DFT results

the reaction CHNC(CH3)NC* → CH3CNCH* + CN* on Ir(111) by r²SCAN+rVV10//rev-vdW-DF2 (remark: not checked against measurements) => reaction energy with each species adsorbed separately 1.09 eV
reaction RuO(PhEt)* → Ru(PhEt)* + O* on Ru(10-11), PhEt: ethylbenzene by optB88-vdW//rev-vdW-DF2 (remark: this method puts whole depositions too far uphill) => reaction energy with each species adsorbed separately -0.42 eV
the reaction Mo(CO)2* → Mo(CO)* + CO* on Mo(110) precovered with 10.7 N per nm², 1.12 nm² cell by r²SCAN+rVV10//rev-vdW-DF2 (remark: this method puts whole depositions too far uphill; the surface itself rearranges; the layer has a lower arrangement that the search missed) => reaction energy with each species adsorbed separately -0.30 eV
HCN* dissociation into CH* and N* on the Si-terminated C49-TiSi2(021) surface (a < c < b) by RPBE//rev-vdW-DF2 (remark: not checked against measurements) => reaction energy with each species adsorbed separately -1.08 eV
bond scission of adsorbed CH3C(O)N that gives CH2C(O)N* and H* on copper (111) by RPBE//rev-vdW-DF2 (remark: not checked against measurements) => reaction energy with each species adsorbed separately 1.62 eV
amorphous HfO2 with 6.7×10¹⁴ OH/cm², reaction O-H* + MoO2Cl2 → O-MoO2Cl* + HCl at a full inhibitor layer of trimethoxy(propyl)silane (bound by Si(nPr)(OMe)3 + H* → SiC5H13O2* + CH4O; 2.5 per nm²), less one molecule per cell,, simulation cell cross-section 1.19 nm² by HSE06-D3(BJ)//r²SCAN+rVV10 (remark: not checked against measurements; one patch of a glass that a learned potential made; the separated products may be too high) => net reaction energy with reactants and products at infinite separation -0.82 eV
CH3NCH* → CH2NCH* + H* on the Si-terminated CoSi2(111) surface by optB88-vdW//rev-vdW-DF2 (remark: not checked against measurements) => reaction energy with each species adsorbed separately 0.73 eV
amorphous SiO2 with 4.1×10¹⁴ OH/cm², reaction OH* + EtSH → SEt* + H2O (EtSH = ethanethiol), simulation cell cross-section 1.45 nm² by optB88-vdW//r²SCAN+rVV10 (remark: not checked against measurements; one patch of a glass that a learned potential made; the slab has a lower form) => reaction energy before product desorption, relative to the separated reactants 0.22 eV, net reaction energy with reactants and products at infinite separation 0.36 eV, product desorption energy 0.13 eV
decomposition of adsorbed SiClCH3 to adsorbed CH3 and adsorbed SiCl on Co/Si-terminated CoSi(100) by r²SCAN+rVV10//rev-vdW-DF2 (remark: not checked against measurements; the slab's lower magnetic state isn't used) => reaction energy with each species adsorbed separately 0.37 eV
amorphous SiOₓ with x = 1.75 (modelled as Si40O70), reaction Si-Si + H2O → Si-OH + H-Si of one molecule with one Si-Si bond, mean over 3 typical bonds by r²SCAN+rVV10 (remark: this method missed its lab check on reaction energies; the glass is a bond-switching model; many such bonds gave no path) => reaction energy relative to the gas-phase molecule and the pristine glass (negative = exothermic) -0.36 eV
conversion of adsorbed NH3 and adsorbed oxygen into adsorbed NH2 and adsorbed OH on Rh(111) by rev-vdW-DF2 (remark: not checked against measurements) => reaction energy with each species adsorbed separately 0.42 eV
splitting of adsorbed Al(N(CH3)2)Cl2 into surface-bound Al(N(CH3)2)Cl and one chlorine adatom on the Al/Co-terminated (110) face of CoAl by RPBE//rev-vdW-DF2 (remark: this method puts whole depositions too far uphill) => reaction energy with each species adsorbed separately -0.28 eV
cyclo[C(CCH2)CCHCHCH]* → cyclo[C(CCH)CCHCHCH]* + H* on Al/Ni-terminated NiAl(110) by rev-vdW-DF2 (remark: not checked against measurements) => reaction energy with each species adsorbed separately 0.31 eV
clean (001) surface of silicon with 2×1 periodicity, reaction SiH2(g) → SiH2* (addition to dangling bonds; the Si atom bridges the two sites) at neighbouring atoms of two dimers in one row (bare Si and bare Si), periodic surface cell, 2.36 nm² by HSE06-D3(BJ)//r²SCAN+rVV10 (remark: not checked against measurements; a state with two lone dangling bonds may have a lower, spin-polarized form; a structure isn't fully relaxed) => E_rxn (product vs. separated reactants) -3.61 eV
the reaction Ta(CH3)3Cl2* + H* → Ta(CH3)3Cl* + HCl* on Si-terminated TaSi2(10-12) by r²SCAN+rVV10//rev-vdW-DF2 (remark: this method puts whole depositions too far uphill) => reaction energy with each species adsorbed separately 1.45 eV
cleavage of SiH3CH3* into CH3* and SiH3* on IrSi(011) terminated by Si (axis convention b < a < c) by r²SCAN+rVV10//rev-vdW-DF2 (remark: not checked against measurements) => reaction energy with each species adsorbed separately -1.81 eV